- InGaZnO4 (amorphous), O atom (bonded to 1 In, 1 Ga and 1 Zn; 3.11 Å from the defect) at an O vacancy holding one H (charge +1; as H on metal; the missing O was bonded to 1 In and 2 Zn; nearest metals Zn at 2.0 Å, In at 2.1 Å, Zn at 2.3 Å, Ga at 2.8 Å and Ga at 3.0 Å): DFT (r2SCAN) (remark: such values missed their lab check; a learned potential made the glass) quadrupole coupling C_Q of ¹⁷O 5.25 MHz, field-gradient asymmetry η 0.51